compound; case; theory; remark; energy above the lowest structure found for this film [meV per cation]
freestanding (001)-oriented ZrO2 thin film 6 cation layers thick, cut from the ferroelectric orthorhombic Pca2_1 phase; bulk polarization along c, 1×2 supercell, F⁻ bound to the positive termination and F in place of O on the negative one, 3 of each per 53 Å² cell; r²SCAN+rVV10; "not checked against measurements; includes the effect of the field from its faces' net charge; it may have no barrier to the lower form; only metastable"; 6